Calculated properties

TaRu2Al (P4/mmm); PET-OMat-S (machine-learned potential); formation energy: -0.7 eV per atom
Sc2PtPdBi2 (R3m); SCAN (remark: doubtful: it includes the strain energy of another functional's geometry); formation energy: -1.1 eV per atom